Computed values

[HSE06] hexagonal La2O3, aluminum incorporated on the lanthanum sublattice, charge -1, spin 1/2, about Cs symmetry, nucleus: La with 7 O at 2.37 to 2.83 Å, 3.9 Å from the atom with the most spin (remark: hardly checked against measurements for such a metal; the cell is far too small for this state; the orbital term is left out, and may be large; the isotropic part lacks core polarization): principal ¹³⁹La hyperfine value (smallest in size) = -3.72 MHz, principal ¹³⁹La hyperfine value (middle in size) = -12.9 MHz, principal ¹³⁹La hyperfine value (largest in size) = -14.3 MHz
[HSE06] HfZrO4 [No. 7], lanthanum incorporated on the hafnium sublattice, polar orthorhombic phase, Hf and Zr in alternate (001) planes, charge 0, spin 1/2, about C1 symmetry, nucleus: La with 8 O at 2.22 to 3.03 Å, part of the defect, 4.7 Å from the atom with the most spin (remark: a lower, rearranged state exists; the defect's images may have set the spin's place; the isotropic part lacks core polarization): principal ¹³⁹La hyperfine value (smallest in size) = 17.9 MHz, principal ¹³⁹La hyperfine value (middle in size) = 18.1 MHz, principal ¹³⁹La hyperfine value (largest in size) = 73.5 MHz